Formula & System & Functional & Remark & Result \\
\hline
bare Cu$_2$O (111) substrate & O atom (in CH3O3S; bonded to S, and to Cu of the surface) of reacted MeSO3H (split into CH3O3S (on Cu) and H (on O)), coverage 0.81 × 10¹⁴ cm⁻² & PBEsol ΔSCF on r²SCAN+rVV10 geometries & not checked against measurements; another termination may be more stable; the surface is metastable, as it has a lower form; includes a rearrangement of the slab; other products may be lower & O 1s binding energy shift relative to O bonded to S in gas-phase methanesulfonic acid -1.37 eV \\
amorphous Al2O3 on amorphous InGa3Zn2O8 & O atom (bonded to 2 Al at 1.70 to 1.81 Å with an angle of 156°; 4.7 Å from the defect's centre; 3.7 Å into the amorphous Al2O3 from the other interface) at an O vacancy (charge 0; 5.2 Å into the amorphous Al2O3 from the interface) in a stack & r²SCAN ΔSCF on HSE06 geometries & atoms' shifts narrowly missed their lab check; one small model of the interface & O 1s chemical shift from the average binding energy in the bulk-like region of the amorphous Al$_2$O$_3$ in the absence of the defect -1.47 eV \\